Simulation summary

* (310)-oriented sillenite bismuth silicon oxide surface: r2SCAN meta-GGA surface energy γ 0.56 J/m^2